Simulation summary

Q: What does r2SCAN+rVV10 give for the etch step (*Si)2(*SiF)CF → the surface without it + CF2(g) (CF2 leaving, with its neighbour's F; C in place of the reacting Si atom) on (100) silicon with a 2×1 dimer reconstruction and every dimer atom singly F-terminated (supercell cross-section 1.18 nm²) (remark: its k-points omit Γ, so the gap may be too wide)?
A: The highest occupied orbital energy of the initial slab on the absolute vacuum scale is -6.78 eV and the lowest unoccupied orbital energy of the initial slab on the absolute vacuum scale is -5.40 eV.

Task: estimate the r2SCAN+rVV10 result for a full inhibitor layer of 1,2,4-triazole (bound by triazole + OH* → C2H2N3* + H2O) on SiOCH model surface of methylated a-SiO2 (2.8 Si-CH3/nm², 1.4 OH/nm²) (1.45 nm² slab cell, inhibitor loading 0.7 molecules/nm²) (remark: another form might fill its gaps; one patch of a glass that a learned potential made; the slab may have a lower form; this layer may not form).
Answer: highest occupied Kohn-Sham eigenvalue of the slab, measured from the vacuum level -7.13 eV and E_CBM − E_vac of the slab -1.61 eV